Formula, Case, Theory, Remark, Result
unmodified anatase TiO2(101), "reaction Ti* + SiF4(g) → [1 Si in Ti's place]* + TiF4(g) at a top Ti atom (originally bonded to 5 O), in-plane supercell area: 1.55 nm2", r²SCAN+rVV10, not checked against measurements, energy change of the conversion reaction 1.32 eV
the first intermediate in the aqueous cleavage of the Si-N bond of Si(NH2)3-NHSi(CH3)3 (a cluster model of SiCN) by acid hydrolysis with H3O⁺, "3 further explicit waters, etchant at 1 mol/L, associative path; at this point: adduct", ωB97M-V/SMD//B3LYP-D4, -, Si(central)–N(leaving) Wiberg index 0.72; net atomic charge of the silicon centre from intrinsic atomic orbitals 1.71 e; leaving N atom charge (IAO) -1.16 e; Si–O Wiberg index for the newly created bond 0.39
the gas-phase ion-pair formation e⁻ + SnCl4(thf) → SnCl3(thf)⁺ + Cl⁻ + e⁻, thf: tetrahydrofuran, B2GP-PLYP-D3(BJ)//ωB97X-D3(BJ), not checked against measurements, thermochemical threshold at 0 K 6.59 eV
Ru(CO)4 adsorbed on the Ru (0001) facet, -, r²SCAN+rVV10//rev-vdW-DF2, "the same calculation in rev-vdW-DF2 missed its lab check on binding energies; some starts fell apart, so it may be short-lived", Gibbs free energy change on adsorption (harmonic) at 200 °C and 10 Pa -3.37 eV; Gibbs free energy change on adsorption (harmonic) at 300 °C and 10 Pa -3.05 eV; Gibbs free energy change on adsorption (harmonic) at 400 °C and 10 Pa -2.74 eV
ferroelectric t-PbTiO3(001) (P4mm) between (001)-oriented platinum plates with no voltage across them, "17 cation planes thick, ending in PbO, fcc Pt strained to fit the film, abrupt single-domain model, with Sr in place of all the outermost cations at its top interface, polarized away from the top interface", HSE06 band edges on the r²SCAN+rVV10 line-up, this method missed its lab check, EC − EF at the interface that the polarisation points away from 2.11 eV; Φn (P pointing toward the interface) 1.35 eV; hole injection barrier at the electrode from which the polarization points away 0.81 eV; hole barrier Φh at the interface with positive bound polarization charge 1.57 eV
"In-Ga-Zn oxide (amorphous, 2:1:3 metal atomic ratio)", "O atom (bonded to 4 Zn; 3.08 Å from the defect) at an O vacancy (charge +2; the missing O was bonded to 2 In, 1 Ga and 1 Zn; nearest metals In at 2.4 Å, In at 2.5 Å, Zn at 2.6 Å, Ga at 2.8 Å and Zn at 2.9 Å)", r2SCAN meta-GGA, "not checked against measurements; a learned potential made the glass; without the cell's charged background, about 0.2 eV higher per unit of positive charge; with the core hole its sign may differ", "ΔEB(O 1s, initial state) with respect to the pristine-film O average 0.67 eV; ΔEB(O 1s, initial state) with respect to the same site in the defect-free cell 0.39 eV"
dimerized Si(100) (2×1) precovered with one H per dimer atom and loaded with an additional 0.8 HCl per nm², "recoil ejection of SiH2 from the surface, 6.438 eV center-of-mass recoil of SiH2 along the outward normal, with its Si atom 1.78 Å below the highest atom and 2 Si-Si bonds to the substrate, cell area 1.18 nm², T = 0 K, one trajectory", r²SCAN molecular dynamics, -, surface-normal KE of SiH2 at 220.36 fs 0.09 eV
"Mo single atom on pristine 1H-phase MoTe2 monolayer, free-standing", at its most stable site, r²SCAN+rVV10, -, normal distance to the central plane of the 2D layer 0.00 Å; net atomic charge of Mo from Bader analysis 0.59 e; Hirshfeld moment on Mo 0.00 μ_B; total magnetisation 0 μ_B; nearest-neighbor Mo-Mo distance 2.60 Å; minimum Mo–Te distance 2.70 Å